First-principles data

crystal & space group & case & expt. & functional & remark & computed VBM–CBM gap [eV] \\
\hline
Co$_{2}$TbB$_{2}$ & I4/mmm & (100) facet, 3.5 Å thick layer & - & DFT-PBEsol & not the ground state & 0.00 \\
ScCuIn & P-62m & (10-10) surface, 6.3 Å film & - & DFT-HSE06 & - & 0.00 \\
SrGeOSe$_{2}$ & P2$_{1}$2$_{1}$2$_{1}$ & (100) facet, 9.3 Å thick layer & bulk SrGeOSe2 (orthorhombic, P212121): band gap 3.16 eV & HISS & - & 3.21 \\
IrPtGe2Si2 & C2/m & - & - & DFT-r2SCAN & - & 0.00 \\
Mg$_{5}$SrP$_{4}$ & P$\bar{3}$m1 & (11$\bar{2}$0) facet, 6.3 Å thick layer & - & HISS & - & 1.86 \\
Sn$_{4}$Rh & I4$_{1}$/acd & (001) facet, 17.4 Å thick layer & - & vdW-DF3-opt2 & - & 0.00 \\
CdPb$_{4}$S$_{5}$ & I4 & - & - & DFT-HSE06 & - & 1.50 \\
Co$_{2}$Mo & - & (001)-cut slab, approximately 8 Å in thickness, {0001}-oriented with respect to the parent hexagonal axes & - & HISS & - & 0.00 \\
Ag$_{5}$Hf & P4/mmm & - & - & HISS & - & 0.00 \\
SnZnBa$_{2}$ & Fm$\bar{3}$m & (110) facet, 5.8 Å thick layer & - & DFT-r2SCAN & - & 0.00 \\
LaIr2Ga2 & P4/nmm & (100) surface, 6.4 Å film & - & DFT-r2SCAN & - & 0.00 \\
Ga$_{4}$BP$_{4}$Sb & - & (11$\bar{2}$0)-cut slab, thickness ≈ 8 Å, indices referred to the ordered cell, As substituted for the outermost P & - & HISS & - & 1.18 \\